Computed values

1. cubic IrScLiSb in F4̄3m, #216: MACE-MPA-0 (machine-learned potential) (remark: without LO-TO splitting) maximum zone-center phonon frequency (no LO-TO splitting) 330 cm-1
2. trigonal ordered LiSr₀.₅Ca₀.₅Sb in P3̄m1, #164: PBEsol (remark: without LO-TO splitting) maximum zone-center phonon frequency (no LO-TO splitting) 385 cm-1
3. tetragonal NaHI₂ in I4/mcm, #140: SevenNet-0 (machine-learned potential) (remark: without LO-TO splitting) maximum zone-center phonon frequency (no LO-TO splitting) 482 cm-1
4. tetragonal Ga₄Co₃Mn in P4/mmm, #123, +3% uniaxial deformation along [001], cell otherwise fixed: PET-OMat-S (machine-learned potential) (remark: doubtful: it relaxed to a cell whose proportions differ from the given one's by over 8%; without LO-TO splitting) maximum zone-center phonon frequency (no LO-TO splitting) 232 cm-1
5. monoclinic ordered K₁.₅Rb₀.₅AgSb in Pm, #6: r²SCAN (remark: without LO-TO splitting) maximum zone-center phonon frequency (no LO-TO splitting) 190 cm-1
6. tetragonal SnMg₃Te₄ in P4/mmm, #123: PET-OMat-S (machine-learned potential) (remark: without LO-TO splitting) maximum zone-center phonon frequency (no LO-TO splitting) 199 cm-1
7. orthorhombic ordered SrMgSi₀.₅Ge₀.₅ in Pmc2₁, #26: PBEsol (remark: without LO-TO splitting) maximum zone-center phonon frequency (no LO-TO splitting) 267 cm-1
8. cubic In₂Pt in Fm3̄m, #225, +2.25% uniaxial deformation along [110], cell otherwise fixed: PBEsol (remark: without LO-TO splitting) maximum zone-center phonon frequency (no LO-TO splitting) 135 cm-1
9. Hg2Cd3S5 in R3m: PBEsol (remark: without LO-TO splitting) maximum zone-center phonon frequency (no LO-TO splitting) 290 cm-1
10. rhombohedral In₇As₄Sb₃ in R3m, #160: PET-OMat-S+D3(BJ) (machine-learned potential) (remark: without LO-TO splitting) maximum zone-center phonon frequency (no LO-TO splitting) 213 cm-1
11. cubic CuTi₃ in Pm3̄n, #223: PBEsol (remark: without LO-TO splitting) maximum zone-center phonon frequency (no LO-TO splitting) 298 cm-1
12. tetragonal TiHfN₂S in I4mm, #107, biaxially strained by +1% in the (001) plane, cell otherwise fixed: HSE06 (remark: without LO-TO splitting) maximum zone-center phonon frequency (no LO-TO splitting) 664 cm-1